Computed values

* short-circuited metal-ferroelectric-metal capacitor of P4mm BaTiO3(001) with RuO2-terminated SrRuO3(001) as the metal, 17 cation planes thick, ending in BaO, cubic perovskite SrRuO3 strained to fit the film, abrupt single-domain model, with Sr in place of all the outermost cations at its top interface, polarized away from the top interface: RPBE on r2SCAN+rVV10 geometries (remark: not checked against measurements; sensitive to spin; a band edge may be pinned at the Fermi level) out-of-plane electric field in the film (negative if it opposes the polarization) -2.3 MV/cm
* a shorted capacitor of wurtzite Al0.67Sc0.33N (0001) between W(110) electrodes, 6 cation planes thick, ordered alloy with zigzag chains of the rarer cation, bcc W strained to fit the film, abrupt single-domain model: PBEsol on r2SCAN+rVV10 geometries (remark: not checked against measurements; the film is so thin that its interfaces distort its middle) out-of-plane electric field in the film (negative if it opposes the polarization) 4.5 MV/cm